{"compound": "trigonal ordered Cd0.2Zn0.8Se", "space_group": "P3m1, trigonal", "method": "r2SCAN with spin–orbit coupling", "valence-band spin splitting Δv [meV]": 0.00, "SOC-induced conduction-band spin splitting [meV]": 0.00}
{"compound": "CaBe2Ge2-type NdNi2As2", "method": "r2SCAN", "neodymium 5d density of states at the Fermi energy per eV per neodymium atom": 0.30, "nickel 3d density of states at the Fermi energy per eV per nickel atom": 0.43, "arsenic 4s density of states at the Fermi energy per eV per arsenic atom": 0.021, "arsenic 4p density of states at the Fermi energy per eV per arsenic atom": 0.21}
{"compound": "trigonal Co2 P2 Y1", "space_group": "P-3m1, trigonal", "method": "r2SCAN", "Fermi-level density of states [per eV per atom]": 0.61}
{"compound": "monoclinic Cl2 I2 K6 S1", "space_group": "C2/m, monoclinic", "method": "r2SCAN+rVV10 shifted to the HSE06 gap", "refractive index extrapolated to infinite wavelength": 1.62, "ε_inf": 2.63, "589 nm refractive index": 1.66, "long-wavelength refractive-index anisotropy": 0.013, "Δn(589 nm)": 0.022, "Abbe's number": 19}